Simulation summary

crystal  space group  case  theory  result
Ru  P6₃/mmc, hexagonal  adsorbed Si* on the (0001) facet, Si adsorbed in an fcc hollow at the close-packed B-type step ({111}-like microfacet) and coordinated to 2 edge and 1 terrace Ru, one adsorbate per 8.1 Å of step, unreconstructed stepped (01-19) surface, alternating A- and B-type steps, average terrace width 10.5 Å  PBEsol  height h above the ideal (unrelaxed) step edge 1.74 Å; lateral distance from the unrelaxed step edge (positive towards the lower terrace) -0.76 Å; shortest silicon-ruthenium distance 2.37 Å
Co  Fm-3m, cubic  solute element Ag at the (111)-oriented free surface, Ag adsorbed against a close-packed step (type B, triangular microfacet), adatom spacing 7.3 Å along the step, unreconstructed vicinal (332) with 11.3 Å terraces  PBEsol  height h above the ideal (unrelaxed) step edge 0.16 Å; lateral distance from the unrelaxed step edge (positive towards the lower terrace) 2.27 Å; shortest silver-cobalt distance 2.60 Å
Cu  Fm-3m, cubic  solute element Co at the (100)-oriented free surface, Co atom adsorbed at the step, Co–Co spacing 7.6 Å along it, steps running along [011] between 11.4 Å terraces on non-reconstructed vicinal (9 -1 1)  PBEsol  height h above the ideal (unrelaxed) step edge -0.21 Å; lateral distance from the unrelaxed step edge (positive towards the lower terrace) 2.43 Å; shortest cobalt-copper distance 2.35 Å
Mo  Im-3m, cubic  solute element Sb at the (110)-oriented free surface, stepped (5 4 -1) surface without reconstruction, 11.5 Å terraces, steps parallel to [1-11], one step-edge Mo replaced by Sb every 8.1 Å along the step  PBEsol  height h above the ideal (unrelaxed) step edge 0.23 Å; lateral distance from the unrelaxed step edge (positive towards the lower terrace) 0.09 Å; shortest antimony-molybdenum distance 2.75 Å